Computed values

According to DFT (PBE), the (001) surface of MgF2 (Pa-3) (7.4 Å film) has an E_vac − E_CBM of 2.45 eV. At the DFT (PBEsol) level, the (11-20) surface of CuPt-ordered In2PAs (R3m) (6.3 Å film) shows an E_vac − E_CBM of 4.64 eV. At the DFT (PBEsol) level, the zinc-blende GaP(110) surface (F-43m, #216) (slab thickness = 11.5 Å) shows a surface formation energy of 0.89 J m-2. When it is measured, the surface energy is 0.94 J/m² ((110) face, fracture energy, fracture experiments). According to r2SCAN+D3(BJ), a 2D slab of HfSSe (Cm, #8) (layer count 2) (remark: doubtful) has an electron effective mass of 0.42 m0. According to DFT (PBEsol), the CdAs(010) surface (Pbca, #61) (slab thickness = 11.7 Å) has an E_vac − E_VBM of 4.63 eV. At the DFT (PBE) level, TaNbAs2O10 (P4mm, #99) (remark: doubtful: the cell and its end members may not have kept one structure) shows an enthalpy of mixing ΔH_mix from the P4/nmm end members NbAsO5 and TaAsO5 of 1.937 meV per atom. At the DFT (LDA) level, Si2GeSn (P3m1, #156) shows a D(E) averaged from about 0.4 eV below to about 0.4 eV above E_F of 0.106 states/eV per atom. At the PBE+D3(BJ) level, a sheet of WSSe (P-3m1) (1 layer) shows a cleavage energy of 0.57 J m-2. According to DFT (PBEsol), Cl substituting for O (next to 1 Mn and 2 Ru) in RuMnO4 (Cmmm) (25% Cl) (remark: doubtful) has a lattice parameter a of 6.258 angstrom, a lattice constant b of 7.557 angstrom, a cell parameter along the c axis of 2.939 angstrom, a mean distance between the dopant and its 3 nearest neighbours of 2.400 angstrom and a change in average atomic volume of 19.25 %. At the DFT (PBE) level, TiPdSi2 (Pmn21, #31) (remark: doubtful: it includes the strain energy of another functional's geometry) shows an enthalpy of formation of -0.50 eV atom⁻¹. At the DFT (PBE) level, Ti4O5 (I4/m, #87) shows a volume of 10.2 Å³ per atom. At the SevenNet-0 (machine-learned potential) level, the (110) surface of rock-salt LiCl (Fm-3m) (7.2 Å film) shows a surface formation energy of 0.29 J m-2.